DFT results

According to r²SCAN+U, orthorhombic Na2NiFeF7 in Imma, #74 has a ΔEf of -2.71 eV/atom.